Calculated properties

A substitutional Cu impurity (Cu_Ge) in diamond-cubic germanium (at the measured lattice, charge -2, spin 1/2, about Cs symmetry, nucleus: Ge with 4 Ge at 2.45 Å, 4.09 Å from the atom with the most spin, mean of 3 alike) was studied in HSE06 (remark: probably depends on the cell's size; sensitive to the k-mesh; the isotropic part lacks core polarization), where its ⁷³Ge principal hyperfine coupling constant of smallest magnitude equals -3.32 MHz, its intermediate-magnitude principal value of the ⁷³Ge hyperfine tensor equals -3.45 MHz and its principal component of A(⁷³Ge) with the largest absolute value equals -7.00 MHz.